ωB97M(2)//PBE0-D3(BJ) predicts that the gas-phase reaction ZrH4 + HF → ZrH3F + H2 (remark: not checked against measurements) has a reaction enthalpy at 298 K of -247.3 kJ/mol. PBE0-D3(BJ) gives the gas-phase reaction BiBr3 + H2O → BiBr2(OH) + HBr (remark: not checked against measurements) a reaction enthalpy at 298 K of 85.7 kJ/mol and a reaction entropy at 298 K and 1 bar of 12 J/(mol K). PW6B95-D3(BJ)//ωB97X-D3(BJ) gives the vapor-phase conversion of ScBr3 and SiH3 into ScBr2 and SiH3Br by an abstraction mechanism (remark: the same calculation in ωB97M-V missed its lab check on transition metals' reaction enthalpies) a reaction enthalpy at 298 K of 37.8 kJ/mol. PBE0-D3(BJ) gives the gas-phase reaction SbBr3 + H2O → SbBr2(OH) + HBr (remark: not checked against measurements) a reaction enthalpy at 298 K of 59.1 kJ/mol and a reaction entropy at 298 K and 1 bar of 9 J/(mol K). r2SCAN-D4//PBE0-D3(BJ) gives the gas-phase reaction Rh(CH2CHCH2)(CO)2 → Rh(CH2CHCH2)(CO) + CO (remark: not checked against measurements) a reaction enthalpy at 298 K of 212.8 kJ/mol. ωB97M-V//PBE0-D3(BJ) predicts that the gas-phase reaction SnCl2 + HF → SnFCl + HCl (remark: not checked against measurements) has a reaction enthalpy at 298 K of 18.4 kJ/mol, a Gibbs energy of reaction at 298 K and 1 bar of 16 kJ/mol, a Gibbs energy of reaction at 500 K and 1 bar of 14 kJ/mol and a Gibbs energy of reaction at 700 K and 1 bar of 13 kJ/mol. optB88-vdW//PBE0-D3(BJ) predicts that the gas-phase reaction AlCpI2 → AlI2 + Cp (remark: not checked against measurements) has a reaction enthalpy at 298 K of 282.6 kJ/mol. ωB97M(2)//PBE0-D3(BJ) predicts that the gas-phase reaction Te(OMe)2 + H2O → Te(OH)(OMe) + MeOH (remark: not checked against measurements) has a reaction enthalpy at 298 K of 10.3 kJ/mol. CCSD(T)//PBE0-D3(BJ) predicts that the gas-phase reaction SiH4 + HF → SiH3F + H2 has a reaction enthalpy at 298 K of -111.6 kJ/mol. RPBE//PBE0-D3(BJ) gives the gas-phase reaction cyclo[C(CH3)CH2CH2CH2CH2CH] → cyclo[C(CH3)CH2CH2CH2CHCH] + H (remark: not checked against measurements) a reaction enthalpy at 298 K of 313.6 kJ/mol. ωB97M-V//PBE0-D3(BJ) predicts that the gas-phase reaction Ti(C5Me5)(OMe)3 + NH3 → Ti(NH2)(OMe)3 + C5Me5H (remark: not checked against measurements) has a reaction enthalpy at 298 K of 74.9 kJ/mol, a Gibbs energy of reaction at 298 K and 1 bar of 57 kJ/mol, a Gibbs energy of reaction at 500 K and 1 bar of 44 kJ/mol and a Gibbs energy of reaction at 700 K and 1 bar of 32 kJ/mol. rev-vdW-DF2//PBE0-D3(BJ) gives the gas-phase reaction CH3C(CH3)C(CH3)CH3 → CH3C(CH2)C(CH3)CH3 + H (remark: not checked against measurements) a reaction enthalpy at 298 K of 348.7 kJ/mol. ωB97M-V//PBE0-D3(BJ) predicts that the gas-phase reaction Hf(NMe2)3(OEt) → Hf(NMe2)3(OH) + C2H4 (remark: not checked against measurements) has a reaction enthalpy at 298 K of 62.0 kJ/mol, a Gibbs energy of reaction at 298 K and 1 bar of 14 kJ/mol, a Gibbs energy of reaction at 500 K and 1 bar of -22 kJ/mol and a Gibbs energy of reaction at 700 K and 1 bar of -58 kJ/mol. r2SCAN-D4//PBE0-D3(BJ) gives the gas-phase reaction CoHBr → Co + HBr (remark: not checked against measurements) a reaction enthalpy at 298 K of 228.5 kJ/mol. ωB97M(2)//PBE0-D3(BJ) gives the gas-phase reaction Al(CH3CH(CH2)CH3)I2 → Al(CH3CHCH2)I2 + CH3 (remark: not checked against measurements) a reaction enthalpy at 298 K of 335.8 kJ/mol. r2SCAN-D4//ωB97X-D3(BJ) gives the gas-phase abstraction Al(CH3CH(CH3)O)(CH3)2 + CH3 → Al(CH3CH(CH2)O)(CH3)2 + CH4 a reaction enthalpy at 298 K of -11.4 kJ/mol. CCSD(T)//ωB97X-D3(BJ) gives the gas-phase ligand exchange SiF4 + AlCl3 → SiClF3 + AlCl2F (remark: not checked against measurements) a reaction enthalpy at 298 K of 33.6 kJ/mol. PBE0-D3(BJ) gives the gas-phase reaction WF4 + NH3 → WF3(NH2) + HF (remark: not checked against measurements) a reaction enthalpy at 298 K of 39.1 kJ/mol and a reaction entropy at 298 K and 1 bar of 1 J/(mol K). PBE0-D3(BJ) predicts that the gas-phase reaction Rh(MeCp)(C2H4)2 + NH3 → Rh(NH2)(C2H4)2 + MeCpH (remark: not checked against measurements) has a reaction enthalpy at 298 K of 204.5 kJ/mol and a reaction entropy at 298 K and 1 bar of 44 J/(mol K). PBE0-D3(BJ) predicts that the gas-phase reaction SnH3(OiPr) → SnH2 + iPrOH (remark: not checked against measurements) has a reaction enthalpy at 298 K of 92.6 kJ/mol and a reaction entropy at 298 K and 1 bar of 154 J/(mol K). PBE0-D3(BJ)//ωB97X-D3(BJ) gives the gas-phase reaction HfCp2Cl2 + C6H5OH → Hf(OC6H5)CpCl2 + CpH (second reactant: a molecular model of a phenolic hydroxyl; surface modeled: an oxidised carbon mask, or a resist) (remark: not checked against measurements) a reaction enthalpy at 298 K of -2.3 kJ/mol. PW6B95-D3(BJ)//ωB97X-D3(BJ) predicts that the vapor-phase conversion of MoOF4 and SiCl3 into MoOF3 and SiCl3F by an abstraction mechanism (remark: the same calculation in ωB97M-V missed its lab check on transition metals' reaction enthalpies) has a reaction enthalpy at 298 K of -211.5 kJ/mol. PBE0-D3(BJ) predicts that the gas-phase reaction SiH3CH2CHCH2 → CH2CHCH2 + SiH3 has a reaction enthalpy at 298 K of 284.0 kJ/mol and a reaction entropy at 298 K and 1 bar of 151 J/(mol K). PW6B95-D3(BJ)//ωB97X-D3(BJ) gives the homogeneous gas-phase protolytic reaction between Al(CH3)3 and N2H4 producing Al(NH2NH)(CH3)2 and CH4 a reaction enthalpy at 298 K of -105.8 kJ/mol.